Computed values

With r2SCAN+rVV10, we obtain for the (130) surface of HfSeS (I4/m) (remark: perhaps lowered by a distortion) a specific surface energy of 0.52 J m-2.